{"formula": "TlSiH2Cl", "sg": "P21/m", "xc": "DD-RSH-CAM with spin-orbit coupling", "calculated VBM–CBM gap [eV]": 4.1}
{"formula": "cadmium hydroxybromide", "sg": "P63mc", "xc": "DD-r²SCANH with spin-orbit coupling", "calculated VBM–CBM gap [eV]": 3.8}